First-principles data

AlOCl [Pmmn], two-dimensional (2D) nanosheet, 2 layers by r²SCAN -> E_vac − E_VBM 8.22 eV
AlN [F-43m], (110) surface, 12.4 Å film by r²SCAN -> mean nearest-neighbour distance 1.854 Å, film thickness (nucleus to nucleus) 10.77 Å, shortest interatomic contact 1.779 Å
MoVSTe3 [P3m1] by rVV10 -> density of states N(E) averaged over approximately E_F ± 0.4 eV 0.495 states/eV per atom, near-E_F spin polarization -22.92 %, max. atomic spin moment m_s 0.688 μ_B
W2Ta2S3TeSe4 [P3m1] by rVV10 -> average volume per atom 21.6 Å3/atom
CdHgSeTe [R3m], Bi substituting for Se, 1 in 7 by GGA-PBEsol (remark: doubtful: it includes the strain energy of another functional's geometry) -> energy of substitution 1.87 eV
orthorhombic TiNiSi(1 0 0) surface [Pnma], 9.2 Å film by GGA-PBE -> density of states N(E) averaged over approximately E_F ± 0.2 eV 0.703 states/eV per atom
InGaS2, Cd substituting for Ga in a sheet, 1 in 9 by HSE06@PBE (remark: doubtful) -> electron affinity (EA) 5.67 eV
orthorhombic FeB4(0 1 0) surface, 10.5 Å film by GGA-PBEsol (remark: doubtful) -> density of states N(E) averaged over approximately E_F ± 0.2 eV 0.256 states/eV per atom